First-principles data

monoclinic HfO2 (space group P2_1/c), defect pair of a substitutional Ca impurity at the Hf site and interstitial H (Ca_Hf–H_i)
functional: HSE06 hybrid DFT
metastable (0/-) charge transition level above the VBM: 0.67 eV
metastable (0/-) charge transition level below the CBM: 5.02 eV
metastable (2-/3-) charge transition level above the VBM: 3.39 eV
metastable (2-/3-) charge transition level below the CBM: 2.30 eV